First-principles data

Task: estimate the DFT (r2SCAN) result for Al₃Ga₄Ba in P4/mmm, tetragonal.
Answer: number of 5p electrons per barium atom in filled states 5.9, centre of gravity of the occupied Ba 5p states with respect to the Fermi energy -13.76 eV, number of 4s electrons per gallium atom in filled states 1.1, centre of gravity of the occupied Ga 4s states with respect to the Fermi energy -6.25 eV, number of 4p electrons per gallium atom in filled states 2.1 and centre of gravity of the occupied Ga 4p states with respect to the Fermi energy -3.37 eV

Task: estimate the DFT (r2SCAN) result for Zn₂TlCs₂F₇ in I4/mmm, tetragonal.
Answer: number of 3d electrons per zinc atom in filled states 10, occupied Zn 3d band centre relative to the VBM -3.77 eV, number of 2p electrons per fluorine atom in filled states 5.8 and occupied F 2p band centre relative to the VBM -2.71 eV

Q: What does r²SCAN+rVV10 give for C6H6IKO4S in P21/c?
A: The number of 3p electrons per potassium atom in filled states is 6.0, the occupied K 3p band centre relative to the VBM is -10.91 eV, the number of 1s electrons per hydrogen atom in filled states is 0.6, the occupied H 1s band centre relative to the VBM is -5.72 eV, the number of 2p electrons per carbon atom in filled states is 2.9 and the occupied C 2p band centre relative to the VBM is -4.38 eV.

Q: What does r²SCAN+rVV10 give for Rb3KNa2Br6 in C2/m?
A: The number of 4p electrons per rubidium atom in filled states is 6.0, the occupied Rb 4p band centre relative to the VBM is -8.89 eV, the number of 3p electrons per potassium atom in filled states is 6.0, the occupied K 3p band centre relative to the VBM is -11.35 eV, the number of 4p electrons per bromine atom in filled states is 5.8 and the occupied Br 4p band centre relative to the VBM is -0.57 eV.

Task: estimate the r²SCAN+U+rVV10 result for MnNa₂Br₂Cl₂ in Cmmm, orthorhombic.
Answer: number of 3d electrons per manganese atom in filled states 5.2, occupied Mn 3d band centre relative to the VBM -3.14 eV, number of 4p electrons per bromine atom in filled states 5.6, occupied Br 4p band centre relative to the VBM -1.98 eV, number of 3p electrons per chlorine atom in filled states 5.7 and occupied Cl 3p band centre relative to the VBM -2.54 eV

Q: What does DFT (r2SCAN) give for K₂H₂P₂O₆·H₂O in P2₁/c, monoclinic?
A: The number of 3p electrons per potassium atom in filled states is 6.0, the occupied K 3p band centre relative to the VBM is -11.24 eV, the number of 1s electrons per hydrogen atom in filled states is 0.4, the occupied H 1s band centre relative to the VBM is -7.16 eV, the number of 3p electrons per phosphorus atom in filled states is 1.6 and the occupied P 3p band centre relative to the VBM is -5.21 eV.

Task: estimate the DFT (r2SCAN) result for PaH₂Te in Pmmn, orthorhombic.
Answer: number of 6d electrons per protactinium atom in filled states 2.7, number of 5f electrons per protactinium atom in filled states 1.9, centre of gravity of the occupied Pa 5f states with respect to the Fermi energy -1.55 eV, number of 1s electrons per hydrogen atom in filled states 1.0, centre of gravity of the occupied H 1s states with respect to the Fermi energy -5.01 eV and number of 5s electrons per tellurium atom in filled states 1.6

Q: What does r²SCAN+rVV10 give for C₁₁H₁₄N₂O₄S in P2₁, monoclinic?
A: The number of 2p electrons per nitrogen atom in filled states is 3.9, the occupied N 2p band centre relative to the VBM is -6.35 eV, the number of 3p electrons per sulfur atom in filled states is 1.4 and the occupied S 3p band centre relative to the VBM is -8.01 eV.

Task: estimate the DFT (r2SCAN) result for PuSrBaN₃ in C2/c, monoclinic.
Answer: number of 5p electrons per barium atom in filled states 5.9, occupied Ba 5p band centre relative to the VBM -13.37 eV, number of 6d electrons per plutonium atom in filled states 2.1, occupied Pu 6d band centre relative to the VBM -2.85 eV, number of 5f electrons per plutonium atom in filled states 5.0 and occupied Pu 5f band centre relative to the VBM -1.36 eV

Q: What does r²SCAN+rVV10 give for Li2HgCl4 in P-42m?
A: The number of 5d electrons per mercury atom in filled states is 10, the occupied Hg 5d band centre relative to the VBM is -4.90 eV, the number of 3p electrons per chlorine atom in filled states is 5.7 and the occupied Cl 3p band centre relative to the VBM is -1.21 eV.

Q: What does DFT (r2SCAN) give for Nb₂Ca₂O₇ in P-1, triclinic?
A: The number of 4d electrons per niobium atom in filled states is 2.6, the occupied Nb 4d band centre relative to the VBM is -2.97 eV, the number of 2p electrons per oxygen atom in filled states is 5.0 and the occupied O 2p band centre relative to the VBM is -1.73 eV.

Q: What does DFT (r2SCAN) give for Ir₂MnLa₂ in Immm, orthorhombic?
A: The number of 5d electrons per lanthanum atom in filled states is 2.3, the centre of gravity of the occupied La 5d states with respect to the Fermi energy is -2.56 eV, the number of 4f electrons per lanthanum atom in filled states is 0.2, the centre of gravity of the occupied La 4f states with respect to the Fermi energy is -2.04 eV, the number of 3d electrons per manganese atom in filled states is 5.5 and the centre of gravity of the occupied Mn 3d states with respect to the Fermi energy is -3.08 eV.